Simulation summary

HSE06 run on CaAg2Se2(11-20) slab (P-3m1), 4.3 Å film finished: computed lowest direct band-gap energy E_dir = 2.147 eV
TASK run on Ac2S2Te(11-20) slab (P-3m1), 4.8 Å film finished: computed energy band gap = 3.68 eV